Calculated properties

[PET-OMat-S (machine-learned potential)] MnNi₂In₃ intermetallic (P4/mmm), under 1.5 GPa: volume = 16 Å³ per atom
[DFT (LDA)] Li₅RhO₄ (lithium rhodium oxide) (C2/m): volume = 10 Å³ per atom